Compound	System	Functional	Remark	Binding energy (positive if bound) relative to interstitial F 0.9 Å into the amorphous HfO2 (Fermi level at the VBM of monolayer WS2) [eV]	Binding energy (positive if bound) relative to interstitial F 0.9 Å into the amorphous HfO2 (Fermi level at mid-gap of monolayer WS2) [eV]
an S vacancy with added F near the interface of amorphous HfO2 on monolayer WS2	1.5 Å into the monolayer WS2 from interface 1	HSE06+D3(BJ)	one site in one model; not checked against measurements	2.06	-0.01